At the r2SCAN+rVV10 shifted to the HSE06 gap level, BaPbI4 (C2/m, #12) shows a RI (long-wavelength limit) of 2.14, a high-frequency dielectric constant ε_∞ of 4.58, a refractive index n (λ = 589 nm) of 2.26, an optical birefringence (λ → ∞) of 0.069, an optical birefringence at 589 nm of 0.088 and an Abbe number (ν_d) of 13. According to r²SCAN, o-P2O5 has a C11 of 115 GPa, a C12 of 41.2 GPa, a C13 of 35.5 GPa, a C22 of 159 GPa, a C23 of 11.7 GPa and a C33 of 35.9 GPa. According to r2SCAN+rVV10, Bi2SeCl (R-3m, #166) has a Bi–Se nearest-neighbor distance of 2.85 Å, a Bi–Cl nearest-neighbor distance of 2.95 Å and a nearest-neighbour spacing d(Bi–Bi) of 3.00 Å. At the r2SCAN+rVV10 level, BaCd2BiSb (P3m1, #156) shows a ΔH_f of -0.61 eV atom⁻¹. According to r²SCAN, La6Mg23Te (Fm-3m) has an imaginary part of the interband dielectric function at 0.5 eV of 75, an imaginary part of the interband dielectric function at 0.75 eV of 70, an imaginary part of the interband dielectric function at 1 eV of 51, an imaginary part of the interband dielectric function at 1.25 eV of 39, an imaginary part of the interband dielectric function at 1.5 eV of 32 and an imaginary part of the interband dielectric function at 2 eV of 19. According to r²SCAN, La2Pd3Sb (P63/mmc, #194) has a plasma frequency of 2.10 eV, an RMS Fermi velocity of 4.00 ×10⁵ m/s, a ρλ of 44.9 ×10⁻¹⁶ Ω m², an ω_p,min of 0.50 eV, a ħω_p (max) of 2.55 eV and a ρλ along the most favorable axis of 30.8 ×10⁻¹⁶ Ω m². According to r²SCAN, SrRuN3 (P2/m, #10) has a nearest-neighbour spacing d(N–N) of 1.20 Å, a Ru–N nearest-neighbor distance of 1.85 Å and a Sr–N nearest-neighbor distance of 2.69 Å. At the r²SCAN level, SrLa2YIr (P4/mmm, #123) shows a (ρλ)_max (worst transport axis) of 23.8 ×10⁻¹⁶ Ω m².